| formula | case | method | remark | result |
|---|---|---|---|---|
| hydroxylated monoclinic HfO2(-111), with 2.3 terminal OH, 2.3 bridging OH and 2.3 H2O per nm² | O atom (in C5H7O2; bonded to C; accepting 3 H bonds from O) of reacted acetylacetone (enol) (split into C5H7O2 (on Hf) and H (on O)), coverage 0.76 per nm² | PBEsol ΔSCF on r2SCAN+rVV10 geometries | not checked against measurements; other products may be lower | shift in oxygen 1s binding energy from that of oxygen bonded to carbon in acetylacetone vapor -1.02 eV |
| the reaction Ir(CH2CHCH2)* → Ir* + CH2CHCH2* on Ir(100) | - | RPBE//rev-vdW-DF2 | an earlier saddle may be higher | forward activation barrier from the adsorbed reactant 0.63 eV |
| free-standing (001) slab of tetragonal (P42/nmc) Hf₀.₅Zr₀.₅O₂ with 4 cation layers | indices on the 3.6×3.6×5.2 Å cell, Hf/Zr in alternate planes, in-plane lattice optimized, area normalization to the as-cut cell, no passivation | r2SCAN+rVV10 | not checked against measurements; the film left that phase as it relaxed, and what it became depends on the search; the k-mesh can miss a band edge | χ (mean of both faces) 3.51 eV |
| m-ZrO₂ | Ge on the Zr site next to Ta on the Zr site, charge -1, atom: Ta with 7 O at 1.96 to 2.27 Å, part of the defect | r2SCAN ΔSCF | such values missed their lab check, which had only other elements; the frozen core may make Ta's shifts 10 to 20% too large | Ta 4f core-level shift with respect to Ta_Zr in the +1 charge state -0.73 eV; initial-state contribution to the Ta 4f core-level shift relative to substitutional Ta on the Zr site in charge state +1 -0.54 eV; final-state contribution to the Ta 4f core-level shift relative to Ta on the Zr site in charge state +1 -0.19 eV |